ωB97M-V//r2SCAN+rVV10 predicts that SiMe3(NMe2) adsorbed on GaAs(100)-(2×2), ending in As-S pairs (molecular adsorbate, areal density 0.78 nm⁻²) (remark: not checked against measurements) has an adsorption energy E_ads (negative = exothermic) of -0.74 eV.
harmonic transition-state theory on r2SCAN+rVV10//rev-vdW-DF2 predicts that loss of one H atom from adsorbed CH₃NHCH₂CH₂N(CH₃)CH₃ to the surface, forming CH₃N(CH₃)CH₂CH₂NCH₃* and H*, on Al-terminated Ni₂Al₃(10-11) (remark: the same calculation in rev-vdW-DF2 missed its lab check on barriers) has a log10 of the forward rate coefficient in s⁻¹ at 200 °C of 6.9, a log10 of the forward rate coefficient in s⁻¹ at 300 °C of 8.0, a log10 of the forward rate coefficient in s⁻¹ at 400 °C of 8.8, a log10(k_rev/s⁻¹) at 300 °C, per site at unit coverages of -0.6 and a common logarithm of the reaction probability per molecule striking the surface from the gas at 300 °C of 0.0.
BEEF-vdW on rev-vdW-DF2 geometries predicts that an ordered monolayer of the thiol C6H6S (R-SH → RS* + H*, R = phenyl, H* on a surface anion) on bare (110)-oriented RuO₂ surface (packing density 3.4 molecules/nm², 2 per supercell) (remark: not checked against measurements; r2SCAN+rVV10's magnetism here may be an artefact) has a work function of the bare surface of 5.78 eV.
ωB97X-D3(BJ) predicts that the gas-phase TS for protolytic formation of Si(OH)₄ from Si(CH₃)(OH)₃ and H₂O with release of CH₄ (singlet pathway) has a forming H–C bond length of 1.34 Å and a forming-bond H-C Mayer BO of 0.46.
HSE06 on r2SCAN geometries predicts that a Zn atom (bonded to 4 O; 3.23 Å from the defect) at an O vacancy (charge 0; the missing O was bonded to 3 In and 1 Zn; nearest metals Zn at 1.6 Å, In at 2.1 Å, In at 2.3 Å, In at 2.8 Å and In at 2.9 Å) in amorphous oxide with a metal composition of In:Ga:Zn = 5:1:6 (remark: such values missed their lab check; a learned potential made the glass; the sign means little, as η is near 1) has a ⁶⁷Zn quadrupolar coupling constant C_Q of 17.4 MHz.
ωB97X-D3(BJ) gives the transition state of the oxygen-transfer reaction IrCl(CO)₃ + N₂O → IrOCl(CO)₃ + N₂ in the gas phase (singlet pathway) a magnitude of the imaginary wavenumber of 672 cm-1 and a net Hirshfeld charge on the first reactant moiety of 0.22 e.
r2SCAN+rVV10 on rev-vdW-DF2 geometries predicts that an ordered monolayer of the thiol C10H5F17S (R-SH → RS* + H*, R = 1H,1H,2H,2H-perfluorodecyl, H* on a surface anion) on adsorbate-free rutile-type TiO₂(110) (remark: not checked against measurements; sensitive to the slab's thickness; a small difference, which magnifies errors; at one density or more, protons moved, so the layer isn't quite the equation's product) has a ΔE per added molecule (2.61 → 3.49 molecules/nm², ΔE < 0 favorable) of -1.8 eV.
r2SCAN ΔSCF gives a complex of Ta replacing Hf and the H interstitial in ordered Hf₀.₅Zr₀.₅O₂ [Pc] (polar orthorhombic phase, Hf and Zr in alternate (001) planes, charge 0, atom: O with 1 Ta at 2.06 Å, 1 Hf at 2.08 Å and 1 Zr at 2.14 Å, 2.1 Å from the defect) (remark: such values missed their lab check) an O 1s XPS chemical shift vs. the equivalent site in the defect-free crystal of 0.41 eV, an O 1s BE shift referenced to the mean over O sites in the pristine host of 0.19 eV, an O 1s initial-state CLS vs. the equivalent site in defect-free bulk of 0.51 eV and a core-hole screening component of the oxygen 1s XPS chemical shift vs. the same crystallographic site in the defect-free crystal of -0.10 eV.
rev-vdW-DF2 predicts that the bond-breaking step HCOOH* → CHOH* + oxygen adatom on molybdenum (321) with a preadsorbed (CH₃)₃CN density of 3.0 nm⁻² (1.67 nm² surface supercell) (remark: this method missed its lab check on clean surfaces' barriers; the layer rearranges into a lower form than its reference; the layer has a lower arrangement that the search missed; counts from the reactant's rearranged layer; the search may have missed a lower arrangement of the layer) has an activation energy from the adsorbed reactant of 0.33 eV and an Ea of the reverse step, with the products adsorbed apart as the reference of 1.53 eV.
PBE0-D3(BJ) on r2SCAN+rVV10 geometries predicts that the reaction Mg-O + NH3 → Mg-NH2 + H-O of one molecule with one Mg-O bond in non-crystalline CaMgSi₂O₆ (one representative bond (d = 1.96 Å), attacked Mg with 4 O neighbours, leaving O with 1 Si, 1 Mg and 1 Ca neighbours at 104° and 127° to the bond) (remark: barely checked against measurements; a learned potential made the glass; other bonds change too; probably about 0.2 eV too low, to judge by coupled cluster on molecules; the search is unsure in glasses with a metal; the attacked bond doesn't fully break) has an energy of the activated complex relative to the free gas and the bare glass of 1.73 eV.
r2SCAN+rVV10 predicts that a shorted MIM capacitor with a wurtzite Al₀.₆₇Sc₀.₃₃N(0001) dielectric and Pt(111) electrodes (8 cation planes thick, ordered alloy with zigzag chains of the rarer cation, fcc Pt strained to fit the film, abrupt single-domain model, polarized from bottom to top, with one N vacancy in the outermost layer at the bottom interface, one per 55 Å², neutral cell, planes counted from the interface that the polarization points away from) (remark: not checked against measurements) has an electronic density of states D(EF) in cation layer 7 of 0.010 per eV per cation and an electronic density of states D(EF) in cation layer 8 of 0.017 per eV per cation.
rev-vdW-DF2 gives a substitutional Ag impurity at a lattice site 4.5 Å beneath the (0001) surface of Ti (remark: this method missed its lab check on pure metals; magnetic, but relaxed without spin) a ΔE_sub (Ag from Ag(s), Ti to Ti(s)) of 0.11 eV.